Calculated properties

Formula  Method  Remark  Result
Fm-3m Al(100) on Pnma CaTiO3(010)  r²SCAN+rVV10 with HSE06 band edges  this method failed a lab check: a barrier's change between two metals on one substrate  n-type barrier height 0.235 eV; p-type barrier height 3.69 eV
Pnma SrZrO3(010) on Pnma CaZrO3(010)  r²SCAN+rVV10 with HSE06 band edges  -  valence band step from the substrate to the film 0.133 eV; conduction band step from the substrate to the film -0.197 eV